crystal & symmetry & case & method & remark & energy of substitution [eV] \\
\hline
MgIrPtZn & F-43m & Ag substituting for Pt, 1 in 8 & MACE-MPA-0 (machine-learned potential) & - & 1.07 \\
Mg$_{3}$Pd$_{4}$Al$_{2}$ & P$\bar{3}$m1 & point defect Ni$_{\mathrm{Pd}}$ (8-fold site), 1 in 16 & HSE & - & 1.15 \\
Mn2Pd4SnSb & R-3m & Co substituting for Mn, 1 in 8 & SevenNet-l3i5 (machine-learned potential) & - & 0.63 \\
chalcopyrite AgInSe2 & I-42d & V substituting for In, 1 in 8 & MACE-MPA-0 (machine-learned potential) & - & 0.42 \\
KNaMg$_{2}$Bi$_{2}$ & P4mm & point defect As$_{\mathrm{Bi}}$ (site 1 of 2), 1 in 8 & r²SCAN & - & -0.53 \\
ζ′-Au$_{5}$Sn & - & point defect Ni$_{\mathrm{Sn}}$, 1 in 4 & optB86b-vdW & doubtful: it includes the strain energy of another functional's geometry & 0.93 \\
γ-GaSe & R3m & Zr substituting for Ga (site 1 of 2), 1 in 14 & DFT-LDA & doubtful: it includes the strain energy of another functional's geometry & 0.97 \\
zinc aluminate spinel & - & point defect Ru$_{\mathrm{Zn}}$, 1 in 4 & r²SCAN+rVV10 & doubtful: it includes the strain energy of another functional's geometry & 5.20 \\